Simulation summary

[r²SCAN with HSE06 band edges] Li7TaO6 (R3), oxygen interstitial (O_i): ΔEb (classical, nonradiative hole capture, q = -1) = 0.16 eV